First-principles data

HSE06 on r2SCAN geometries predicts that an In atom (bonded to 5 O; to 6 O without the defect; 2.36 Å from the defect) at an O vacancy (charge 0; the missing O was bonded to 2 In and 1 Ga; nearest metals In at 2.4 Å, In at 2.5 Å, Ga at 3.1 Å, Ga at 3.4 Å and In at 3.5 Å) in low-density amorphous structure of InGaZnO4 at 5.24 grams per cubic centimetre (remark: such values missed their lab check, which had only other elements; a learned potential made the glass) has a ¹¹⁵In nuclear quadrupole coupling constant (C_Q) of 127 MHz.
LAK on r2SCAN geometries gives an In atom (bonded to 6 O; 3.94 Å from the defect) at interstitial H (charge +1; as a hydroxyl; nearest metals Ga at 2.3 Å, In at 2.6 Å, In at 2.8 Å, In at 3.0 Å and In at 3.0 Å) in amorphous In-Ga oxide (In:Ga = 3:1) (remark: such values missed their lab check, which had only other elements; a learned potential made the glass) a ¹¹⁵In nuclear quadrupole coupling constant (C_Q) of 157 MHz.
LAK on r2SCAN geometries predicts that an In atom (bonded to 5 O; 3.61 Å from the defect) at interstitial H (charge +1; as a hydroxyl; nearest metals In at 2.6 Å, In at 2.7 Å, In at 2.7 Å, Ga at 2.9 Å and In at 3.0 Å) in amorphous indium gallium zinc oxide with an atomic ratio of In:Ga:Zn = 10:1:1 (remark: such values missed their lab check, which had only other elements; a learned potential made the glass) has a ¹¹⁵In nuclear quadrupole coupling constant (C_Q) of 227 MHz.
r2SCAN with semicore states predicts that an In atom (bonded to 6 O at 2.10 to 2.38 Å) in amorphous indium gallium zinc oxide with an atomic ratio of In:Ga:Zn = 2:1:1 (quenched, defect-free, sample ID 4) (remark: such values missed their lab check, which had only other elements; a learned potential made the glass) has a ¹¹⁵In nuclear quadrupole coupling constant (C_Q) of 235 MHz.
LAK on r2SCAN geometries predicts that an In atom (with a share of the trapped electrons; neighbours O at 2.20, 2.21, 2.23, 2.26 and 2.39 Å; nearest metal Zn at 2.88 Å; 1.75 Å from the defect) at an O vacancy (charge 0; the missing O was bonded to 2 In and 2 Zn; nearest metals In at 1.7 Å, Zn at 2.3 Å, In at 2.5 Å, Zn at 2.6 Å and Zn at 3.1 Å) in amorphous indium-zinc oxide (1:3 In:Zn) (remark: such values missed their lab check, which had only other elements; a learned potential made the glass; it may ionize in a larger cell; includes a lasting rearrangement of the glass) has a ¹¹⁵In nuclear quadrupole coupling constant (C_Q) of 189 MHz and a quadrupolar asymmetry parameter ηQ of 0.74.
LAK on r2SCAN geometries gives an In atom (bonded to 6 O; 2.75 Å from the defect) at interstitial H (charge +1; as a hydroxyl; nearest metals In at 2.4 Å, In at 2.6 Å, In at 2.8 Å, In at 2.9 Å and In at 3.4 Å) in amorphous indium gallium zinc oxide with an atomic ratio of In:Ga:Zn = 3:1:2 (remark: such values missed their lab check, which had only other elements; a learned potential made the glass) a ¹¹⁵In nuclear quadrupole coupling constant (C_Q) of -290 MHz.
DFT-r2SCAN gives an In atom (bonded to 5 O; 2.86 Å from the defect) at an O vacancy (charge +2; the missing O was bonded to 4 In; nearest metals In at 2.1 Å, In at 2.2 Å, In at 2.9 Å, In at 3.0 Å and In at 3.9 Å) in amorphous In2O3 (remark: such values missed their lab check, which had only other elements; a learned potential made the glass) a ¹¹⁵In nuclear quadrupole coupling constant (C_Q) of 300 MHz and a quadrupolar asymmetry parameter ηQ of 0.47.
HSE06 on r2SCAN geometries predicts that an In atom (bonded to 5 O; 2.87 Å from the defect) at interstitial H (charge +1; as a hydroxyl; nearest metals Zn at 2.5 Å, Zn at 2.6 Å, Ga at 2.7 Å, In at 2.7 Å and In at 2.9 Å) in amorphous indium gallium zinc oxide with an atomic ratio of In:Ga:Zn = 2:2:1 (remark: such values missed their lab check, which had only other elements; a learned potential made the glass) has a ¹¹⁵In nuclear quadrupole coupling constant (C_Q) of 201 MHz.
LAK on r2SCAN geometries gives an In atom (bonded to 5 O; 3.94 Å from the defect) at an O vacancy (charge +2; the missing O was bonded to 1 In and 3 Zn; nearest metals Zn at 2.0 Å, Zn at 2.0 Å, Zn at 2.3 Å, In at 2.7 Å and In at 3.3 Å) in amorphous indium-zinc oxide (2:1 In:Zn) (remark: such values missed their lab check, which had only other elements; a learned potential made the glass) a ¹¹⁵In nuclear quadrupole coupling constant (C_Q) of -267 MHz.
LAK on r2SCAN geometries gives an In atom (with a share of the trapped electrons; neighbours O at 2.23, 2.31, 2.33, 2.33 and 2.41 Å; nearest metal In at 2.94 Å; 1.62 Å from the defect) at an O vacancy (charge 0; the missing O was bonded to 2 In and 1 Ga; nearest metals In at 1.6 Å, In at 1.8 Å, Ga at 2.8 Å, In at 3.2 Å and In at 3.9 Å) in amorphous indium gallium zinc oxide with an atomic ratio of In:Ga:Zn = 4:1:1 (remark: such values missed their lab check, which had only other elements; a learned potential made the glass; includes a lasting rearrangement of the glass; the sign means little, as η is near 1) a ¹¹⁵In nuclear quadrupole coupling constant (C_Q) of -213 MHz and a quadrupolar asymmetry parameter ηQ of 0.98.
HSE06 on r2SCAN geometries gives an In atom (bonded to 5 O; to 6 O without the defect; 3.64 Å from the defect) at interstitial H (charge -1; as H on metal; nearest metals In at 1.8 Å, In at 2.1 Å, Zn at 2.5 Å, Ga at 2.5 Å and Zn at 3.2 Å) in amorphous indium gallium zinc oxide with an atomic ratio of In:Ga:Zn = 4:2:3 (remark: such values missed their lab check, which had only other elements; a learned potential made the glass; usually not the lowest form at this charge) a ¹¹⁵In nuclear quadrupole coupling constant (C_Q) of 222 MHz.
LAK on r2SCAN geometries predicts that an In atom (bonded to 6 O; 3.40 Å from the defect) at an O vacancy (charge 0; the missing O was bonded to 1 In and 3 Zn; nearest metals In at 1.5 Å, Zn at 1.7 Å, Zn at 2.4 Å, Zn at 2.4 Å and In at 3.4 Å) in amorphous indium-zinc oxide (1:1 In:Zn) (remark: such values missed their lab check, which had only other elements; a learned potential made the glass) has a ¹¹⁵In nuclear quadrupole coupling constant (C_Q) of 243 MHz.
r2SCAN with semicore states predicts that an In atom (bonded to 6 O at 2.06 to 2.35 Å) in amorphous In-Zn oxide (In:Zn = 5:1) (defect-free, quenched sample 1) (remark: such values missed their lab check, which had only other elements; a learned potential made the glass) has a ¹¹⁵In nuclear quadrupole coupling constant (C_Q) of 167 MHz.
r2SCAN with semicore states predicts that an In atom (bonded to 6 O at 2.16 to 2.28 Å) in amorphous indium gallium zinc oxide with an atomic ratio of In:Ga:Zn = 2:1:2 (quenched, defect-free, sample ID 2) (remark: such values missed their lab check, which had only other elements; a learned potential made the glass) has a ¹¹⁵In nuclear quadrupole coupling constant (C_Q) of 152 MHz.
HSE06 on r2SCAN geometries predicts that an In atom (bonded to 6 O; 3.63 Å from the defect) at interstitial H (charge -1; as H on metal; nearest metals Zn at 1.7 Å, Zn at 1.9 Å, In at 2.2 Å, Zn at 2.7 Å and Ga at 3.5 Å) in amorphous In-Ga-Zn oxide (In:Ga:Zn = 1:1:2) (remark: such values missed their lab check, which had only other elements; a learned potential made the glass; usually not the lowest form at this charge) has a ¹¹⁵In nuclear quadrupole coupling constant (C_Q) of -305 MHz.
LAK on r2SCAN geometries predicts that an In atom (with a share of the trapped electrons; neighbours O at 2.20, 2.28 and 2.34 Å; nearest metal Ga at 3.21 Å; 1.92 Å from the defect) at an O vacancy (charge 0; the missing O was bonded to 2 In, 1 Ga and 1 Zn; nearest metals In at 1.9 Å, In at 2.2 Å, Ga at 2.4 Å, Zn at 3.0 Å and Zn at 3.4 Å) in amorphous In-Ga-Zn oxide (In:Ga:Zn = 2:1:3) (remark: such values missed their lab check, which had only other elements; a learned potential made the glass; includes a lasting rearrangement of the glass) has a ¹¹⁵In nuclear quadrupole coupling constant (C_Q) of -285 MHz and a quadrupolar asymmetry parameter ηQ of 0.54.
r2SCAN with semicore states predicts that an In atom (bonded to 4 O at 2.05 to 2.07 Å) in amorphous indium gallium zinc oxide with an atomic ratio of In:Ga:Zn = 2:3:1 (quenched, defect-free, sample ID 2) (remark: such values missed their lab check, which had only other elements; a learned potential made the glass) has a ¹¹⁵In nuclear quadrupole coupling constant (C_Q) of -217 MHz.
LAK on r2SCAN geometries predicts that an In atom (bonded to 6 O; 3.56 Å from the defect) at an O vacancy holding two H (charge 0; as two H on metals; the missing O was bonded to 1 In and 3 Zn; nearest metals Zn at 1.9 Å, Zn at 1.9 Å, In at 2.1 Å, Zn at 2.2 Å and In at 3.6 Å) in amorphous indium gallium zinc oxide with an atomic ratio of In:Ga:Zn = 5:1:6 (remark: such values missed their lab check, which had only other elements; a learned potential made the glass; the sign means little, as η is near 1) has a ¹¹⁵In nuclear quadrupole coupling constant (C_Q) of -170 MHz.
HSE06 on r2SCAN geometries predicts that an In atom (bonded to 6 O; 2.94 Å from the defect) at interstitial H (charge -1; as H on metal; nearest metals Zn at 1.6 Å, Zn at 1.7 Å, Zn at 2.9 Å, In at 2.9 Å and Ga at 3.0 Å) in amorphous indium gallium zinc oxide with an atomic ratio of In:Ga:Zn = 5:1:3 (remark: such values missed their lab check, which had only other elements; a learned potential made the glass; usually not the lowest form at this charge) has a ¹¹⁵In nuclear quadrupole coupling constant (C_Q) of 198 MHz.
HSE06 on r2SCAN geometries predicts that an In atom (bonded to 5 O; 3.18 Å from the defect) at an O vacancy holding one H (charge +1; as H on metal; the missing O was bonded to 1 In and 3 Zn; nearest metals Zn at 2.0 Å, Zn at 2.1 Å, Zn at 2.4 Å, In at 2.5 Å and In at 3.0 Å) in amorphous indium gallium zinc oxide with an atomic ratio of In:Ga:Zn = 3:1:1 (remark: such values missed their lab check, which had only other elements; a learned potential made the glass) has a ¹¹⁵In nuclear quadrupole coupling constant (C_Q) of 274 MHz.
LAK on r2SCAN geometries gives an In atom (bonded to 6 O; 2.76 Å from the defect) at interstitial H (charge +1; as a hydroxyl; nearest metals Ga at 2.4 Å, In at 2.7 Å, In at 2.8 Å, Ga at 3.1 Å and Ga at 3.3 Å) in amorphous indium-gallium oxide (1:1 In:Ga) (remark: such values missed their lab check, which had only other elements; a learned potential made the glass) a ¹¹⁵In nuclear quadrupole coupling constant (C_Q) of -58 MHz.
LAK on r2SCAN geometries gives an In atom (bonded to 6 O; 3.77 Å from the defect) at an O vacancy (charge 0; the missing O was bonded to 2 In and 2 Ga; nearest metals In at 1.9 Å, Ga at 2.2 Å, In at 2.3 Å, Ga at 2.4 Å and In at 2.9 Å) in amorphous In-Ga-Zn oxide (In:Ga:Zn = 3:2:1) (remark: such values missed their lab check, which had only other elements; a learned potential made the glass) a ¹¹⁵In nuclear quadrupole coupling constant (C_Q) of 250 MHz.